Simulation summary

Within DFT (PBEsol), NaLiTiTeO₆ (R3) is found to have a K_0 of 54 GPa. ScMgAu₂ (P4/mmm) was studied in HSE06 hybrid DFT, where its K_0 equals 89 GPa. Ru₅Pt (P-6m2) was studied in DFT (PBEsol), where its K_0 equals 333 GPa. CaLaLuZn (I4/mmm) was studied in PET-OMat-S (machine-learned potential), where its K_0 equals 31 GPa. Within PET-OMAD-S (machine-learned potential), Ag2O3 (Fdd2) is found to have a K_0 of 88 GPa. Sr2OTe (P4/nmm) was studied in DFT (PBEsol), where its K_0 equals 47 GPa. TiMoGe2Si2 (C2) was studied in DFT (PBEsol), where its K_0 equals 162 GPa. LiCuInAlSe4 (I-4) was studied in DFT (PBEsol), where its K_0 equals 50 GPa. Mn₅Ga (Cmmm) was studied in DFT (PBEsol), where its K_0 equals 225 GPa. Within DFT (PBEsol), Ag2Zn2AlGaSe6 (P1) is found to have a K_0 of 62 GPa. Within PET-OMat-S (machine-learned potential), Ni₂GeSi (Pmn2₁) is found to have a K_0 of 149 GPa. Within DFT (PBEsol), RbSnP (R3m) is found to have a K_0 of 31 GPa.